At the rev-vdW-DF2 level, the reaction Mo(PhEt)2* → Mo(PhEt)* + PhEt* on Mo(321) precovered with 0.6 PhEt per nm² (1.67 nm² cell, PhEt: ethylbenzene) shows a Mo–C distance in the transition state, breaking bond of 3.23 Å, an imaginary frequency of the transition state (magnitude, rigid slab) of 67 cm-1, a net Bader charge of the adsorbate at the transition state of -1.53 e and a ZPE correction to Ea,fwd of 0.00 eV.